Simulation summary

Q: What does r²SCAN with HSE06 band edges give for an aluminum substitutional on zirconium in Ruddlesden-Popper ZrBa<sub>2</sub>O<sub>4</sub> [I4/mmm] (in the growth environment that most promotes this defect) (remark: further charges may be stable)?
A: The defect formation energy with E<sub>F</sub> halfway between the VBM and CBM is 0.22 eV.

Q: What does r²SCAN+rVV10 with HSE06 band edges give for an oxygen substitutional on nitrogen in hexagonal antiperovskite Ba<sub>3</sub>SbN (in the growth environment that most promotes this defect) (remark: further charges may be stable)?
A: The defect formation energy with E<sub>F</sub> halfway between the VBM and CBM is -0.54 eV.

Task: estimate the r²SCAN with HSE06 band edges result for a magnesium substitutional on scandium in Sc<sub>3</sub>YO<sub>6</sub> [P2<sub>1</sub>/m] (site 2e, (x, y, z) = (0.45, 0.25, 0.33), μ limit with the lowest defect E<sub>form</sub>).
Answer: defect formation energy with E<sub>F</sub> halfway between the VBM and CBM 0.00 eV

Task: estimate the r²SCAN with HSE06 band edges result for a samarium substitutional on barium in dolomite-type barium titanium borate [R-3] (in the growth environment that most promotes this defect) (remark: further charges may be stable; The perfect crystal gains by a distortion that a defect or a carrier set off in another calculation, so it is probably unstable at 0 K, and these numbers are for the undistorted form).
Answer: defect formation energy with E<sub>F</sub> halfway between the VBM and CBM -0.07 eV

Task: estimate the r²SCAN with HSE06 band edges result for a magnesium substitutional on scandium in Sc<sub>2</sub>KF<sub>7</sub> [Cmmm] (in the growth environment that most promotes this defect) (remark: further charges may be stable).
Answer: defect formation energy with E<sub>F</sub> halfway between the VBM and CBM -0.62 eV

Task: estimate the r²SCAN with HSE06 band edges result for V on Mg's site in BiMg2O2(PO4) [Pnma] (site 4c at 0.41 0.25 0.8, in the growth that favours it most).
Answer: defect formation energy with E<sub>F</sub> halfway between the VBM and CBM 1.43 eV

Task: estimate the r²SCAN+rVV10 with HSE06 band edges result for Mn on Ga's site in Ga4Sb3As [I-42m] (in the growth that favours it most).
Answer: defect formation energy with E<sub>F</sub> halfway between the VBM and CBM 0.62 eV

Q: What does r²SCAN with HSE06 band edges give for a chlorine substitutional on oxygen in orthorhombic yttrium tungstate (position 8d, fractional coordinates 0.16, 0.14, 0.21, growth limit with the lowest E<sub>form</sub> for this defect)?
A: The defect formation energy with E<sub>F</sub> halfway between the VBM and CBM is 0.99 eV.